Computed values

Compound; Case; Method; Remark; Result
a free-standing (100) film of 6 cation layers cut from antipolar orthorhombic (Pbca) HfO2; indexed on a 10.0 × 5.2 × 5.0 Å cell, with 1 × (O replaced by NH) on each face per 26 Å² cell; r²SCAN+rVV10; "not checked against measurements; sensitive to the arrangement of H"; "absolute difference in E_vac between the top and bottom surfaces 0.01 eV; ionization potential change ΔI compared with the bare slab (bulk valence band top to vacuum level, both faces averaged) -0.86 eV"
a free-standing (111) film of 5 cation layers cut from non-polar orthorhombic (Pbcn) ZrO2; indexed on a 5.0 × 5.6 × 5.2 Å cell, with 4 H2O taken up on each face per 48 Å² cell; PBEsol on r²SCAN+rVV10 geometries; "not checked against measurements; the Pbcn crystal isn't quite a minimum; some molecules are loosely bound and turn easily; sensitive to the arrangement of H"; absolute difference in E_vac between the top and bottom surfaces 0.00 eV